DFT results

Q: What does r2SCAN+rVV10 give for a (11-20)-cut slab of B4 (wurtzite, P63mc) ZnO with 10 cationic layers and vacuum on both sides (HF uptake: 3 per 29 Å² per face) (remark: not checked against measurements)?
A: The surface stress along the 5.20 Å cell edge (tensile positive) is 0.54 N/m, the surface stress σs perpendicular to the 5.20 Å cell vector (negative if compressive) is -0.27 N/m and the surface shear stress magnitude along the 5.20 Å cell vector is 0.28 N/m.